DFT results

[r2SCAN+rVV10] Ni6GaAs5 (Pmmn, No. 59): E_f = -0.33 eV per atom
[r²SCAN] VWN3 (Pca21, No. 29): magnetization M = 0.00 μ_B/atom